Calculated properties

Compound, Case, Theory, Remark, Thermodynamic energy threshold E_thr at 0 K [eV]
the gas-phase dissociative electron attachment e⁻ + AlMe2(OSiH3) → AlMe(OSiH3)⁻ + CH3, -, CCSD(T)//ωB97X-D3(BJ), not checked against measurements, 2.20
polar dissociation of an isolated Fe(C4H6)(CO) molecule to Fe(C4H6)⁻ and CO⁺ by electron impact, ligand: butadiene, B2GP-PLYP-D3(BJ)//ωB97X-D3(BJ), not checked against measurements; a ground state's spin is unsure, 15.55
the gas-phase dissociative electron attachment e⁻ + GeH2Et2 → GeHEt2 + H⁻, -, CCSD(T)//ωB97X-D3(BJ), not checked against measurements, 2.92
gas-phase dissociative ionization e⁻ + SrCp → Sr⁺ + Cp + 2 e⁻, -, r²SCAN-D4//ωB97X-D3(BJ), not checked against measurements, 8.63
reaction GeOF(g) + e⁻ → GeO⁺(g) + F⁻(g) + e⁻, -, r²SCAN-D4//ωB97X-D3(BJ), not checked against measurements, 10.44
gas-phase dissociative ionization e⁻ + AlMe2(O2CH) → AlMe2 + O2CH⁺ (rearranged) + 2 e⁻, -, ωB97M-V//ωB97X-D3(BJ), not checked against measurements, 13.59
gas-phase dissociative electron attachment e⁻ + GeCl(OMe) → GeCl + OCH3⁻, -, CCSD(T)//ωB97X-D3(BJ), not checked against measurements, 2.46
gas-phase dissociative electron attachment e⁻ + SiMe2Br → SiMe2⁻ + Br, -, CCSD(T)//ωB97X-D3(BJ), not checked against measurements, 2.57
"ionizing electron–ClNO2 collision yielding a ClNO cation made of loosely bound fragments, neutral O and 2 free electrons in the gas phase", -, B2GP-PLYP-D3(BJ)//ωB97X-D3(BJ), not checked against measurements, 13.43
the gas-phase ion-pair formation e⁻ + InBr3(SMe2) → InBr2(SMe2)⁺ + Br⁻ + e⁻, -, ωB97M-V//ωB97X-D3(BJ), not checked against measurements, 6.79
gas-phase dissociative ionization e⁻ + Nb(NEt2) → Nb + NEt2⁺ (rearranged) + 2 e⁻, -, B2GP-PLYP-D3(BJ)//ωB97X-D3(BJ), not checked against measurements, 8.62
gas-phase DI process e⁻ + MnCl(CO)4 → 2e⁻ + MnCl(CO)3⁺ + CO, -, B2GP-PLYP-D3(BJ)//ωB97X-D3(BJ), not checked against measurements, 8.88
gas-phase dissociative ionization e⁻ + Ti(iPr)Cl3 → TiCl3⁺ + iPr + 2 e⁻, -, B2GP-PLYP-D3(BJ)//ωB97X-D3(BJ), not checked against measurements, 10.94
Cl⁺ + N + 2e⁻ channel in the electron ionization of gas-phase NCl, -, ωB97M-V//ωB97X-D3(BJ), not checked against measurements, 15.82
gas-phase dissociative electron attachment e⁻ + BBr3(py) → BBr2(py)⁻ + Br, py: pyridine, PBE0-D3(BJ)//ωB97X-D3(BJ), not checked against measurements, 2.01
the gas-phase ion-pair formation e⁻ + TiH2F2 → TiHF2⁺ + H⁻ + e⁻, -, ωB97M-V//ωB97X-D3(BJ), not checked against measurements, 10.61